First-principles data

hydroxylated (-111) face of monoclinic-phase HfO2 with singly coordinated OH at 2.3 nm⁻² and bridging OH at 2.3 nm⁻², band of the O-H stretch of hydrogen-bonded OH bonded to two Hf (the 3rd highest in wavenumber of 3 such; one mode per cell) at the reacting site after the step O-H* + TaCl5 → O-TaCl4* + HCl, 1.3 nm² cell; DFT-PBEsol (remark: not checked against measurements; the product may have lower forms; rough, from few k-points); infrared intensity (per cell, summed over both in-plane directions): 2800 km/mol
gaseous SbCl2(OtBu), name: (tert-butoxo)dichloroantimony; B2GP-PLYP-D3(BJ)//ωB97X-D3(BJ) (remark: not checked against measurements); vertical ionization energy: 10.33 eV; adiabatic electron affinity: 1.49 eV; anion vertical detachment energy: 3.11 eV
reaction N2O* → N2* + O* on Ru(0001) precovered with 1.3 COD per nm², 1.59 nm² cell, cod: 1,5-cyclooctadiene; rev-vdW-DF2 (remark: not checked against measurements); reaction energy (each species adsorbed separately): -2.63 eV
non-crystalline In–Ga–Zn oxide with [In]:[Ga]:[Zn] = 3:2:1, O atom (neighbours In at 2.06 Å (which has 5 O), In at 2.07 Å (5 O), In at 2.15 Å (6 O)), defect-free, quenched sample 8, 1 eV broadening, energy scale calibrated to ZnO's measured peak; r²SCAN with half a core hole (remark: not checked against measurements; a learned potential made the glass); peak cross-section of the O K-edge absorption (1st of 3 peaks): 0.88 Mb; peak cross-section of the O K-edge absorption (2nd of 3 peaks): 0.91 Mb; peak cross-section of the O K-edge absorption (3rd of 3 peaks): 0.81 Mb
non-crystalline In–Ga–Zn oxide with [In]:[Ga]:[Zn] = 1:1:2, Ga atom (with a share of the trapped electrons; neighbours O at 1.85, 2.00 and 2.00 Å; nearest metal In at 2.67 Å; 3.93 Å from the defect) at interstitial H (charge -1; as a hydroxyl; nearest metals Zn at 2.5 Å, Zn at 2.6 Å, Zn at 2.6 Å, Zn at 2.6 Å and In at 2.7 Å); LAK ΔSCF on r²SCAN geometries (remark: not checked against measurements; a learned potential made the glass; it may ionize in a larger cell; metals trap two of the electrons, and in HSE06 such forms are almost never as stable as charge +1; includes a lasting rearrangement of the glass; without the cell's charged background, about 0.2 eV higher per unit of positive charge); core-level Ga 2p binding-energy shift (relative to its element's mean in the defect-free film): -0.59 eV
the reaction MoO2(acac)2(g) + 3 HCOOH(g) → Mo(s) + 2 CH2CCHC(CH2)OH(g) + 3 CO2(g) + 4 H2O(g), acac: acetylacetonate; rev-vdW-DF2 (remark: this method missed its lab check, putting depositions too far uphill); electronic reaction energy: 5.29 eV; reaction free energy with each gas at 1 bar (200 °C): 1.41 eV; reaction free energy with each gas at 1 bar (300 °C): 0.67 eV; reaction free energy with each gas at 1 bar (400 °C): -0.08 eV
Hf–O rupture in Hf(OH)3–OZr(OH)3 by OH⁻ in aqueous medium (cluster model, doped or mixed HfO2), 3 further explicit waters, etchant at 1 mol/L, hydrolysis; ωB97M-V/C-PCM//B3LYP-D4 (remark: this method missed its lab check; the change with temperature is unreliable; the metal has fewer neighbors than in many solids, so may react far more easily than its film; the metal may hold too few waters; ωB97M-V's barriers on metals are below measured ones; forms with a further bridge, which can be much lower, were left out); log10 of the Eyring rate per bond in s⁻¹ (80 °C, 1 mol/L of etchant): 1.9
elemental silicon (Fd-3m, No. 227), substitutional Pd on the Si site at the 90° Shockley partial dislocation, Burgers vector 1/6⟨112⟩, line along ⟨110⟩, glide plane (111), core structure: glide set, with the double-period reconstruction, one defect per 15.4 Å of line; DFT (r2SCAN); distance from Pd to its nearest atom (at the core, charge 0): 2.33 Å; Löwdin charge of Pd (at the core, charge 0): 0.38 e; distance of its best site from the core's centre (charge 0): 0.8 Å; excess Voronoi volume of its best site in the clean core (charge 0): 0.8 %
reaction Ti(CH3)2Cp2(g) + 2 SiH3CH3(g) → TiSi2(s) + 2 CpH(g) + 4 CH4(g); rev-vdW-DF2 (remark: this method missed its lab check, putting depositions too far uphill); electronic reaction energy: -2.02 eV; reaction free energy with each gas at 1 bar (200 °C): -3.54 eV; reaction free energy with each gas at 1 bar (300 °C): -3.90 eV; reaction free energy with each gas at 1 bar (400 °C): -4.25 eV
TiO2 with an amorphous structure, one N2 molecule; transition-state theory on r²SCAN+rVV10 (remark: not checked against measurements; a learned potential made the glass; uncertain by an order of magnitude or more; a real film may be far more permeable; in some cells the gas only turns or shifts at the saddle, or the barrier is only a lower bound for its path, or a lower path may be missing, or one of the path's saddles is unconfirmed, so the barrier may be too low); log10 of the permeability in mol/(m s Pa) (dilute gas, 25 °C, median over 5 cells): -84.0; log10 of the permeability in mol/(m s Pa) (dilute gas, 200 °C, median over 5 cells): -58.9; log10 of the permeability in mol/(m s Pa) (dilute gas, 400 °C, median over 5 cells): -46.1
W(CO)6 adsorbed on bare β-Si3N4(0001), coverage 0.67 per nm², intact; HSE06-D3//r²SCAN+rVV10 (remark: not checked against measurements; the surface is metastable, as it has a lower form); adsorption energy (negative if bound): -5.61 eV
cubic strontium titanium trioxide (Pm-3m, No. 221), Ir substituting for Sr (Ir(Sr)); DFT (r2SCAN); distance from the Ir atom to its nearest neighbour, O (charge +5): 1.71 Å; displacement of the Ir atom from the lattice site (charge +5): 0.93 Å; distance from the Ir atom to its nearest neighbour, O (charge +3): 1.94 Å; displacement of the Ir atom from the lattice site (charge +3): 0.98 Å; distance from the Ir atom to its nearest neighbour, O (charge +2): 1.94 Å; displacement of the Ir atom from the lattice site (charge +2): 1.04 Å